Crystal  Space group  Functional  Rms displacement along one axis at 298 K (Rb) [Å]  Rms displacement along one axis at 298 K (I) [Å]  Rms displacement along one axis at 298 K (Br) [Å]
Rb6IBr5  C2/m, no. 12  r²SCAN+rVV10  0.180  0.179  0.181